cubic In2O3, C substituting for O paired with the H interstitial (C_O–H_i), spin state with total moment 1 μB for defect charge 0 and 0 μB for defect charge -1 / DD-r2SCAN (remark: one charge is never the lowest (negative U); the host also self-traps holes; such values missed their lab check) / vertical photoluminescence energy for hole capture at charge -1 1.91 eV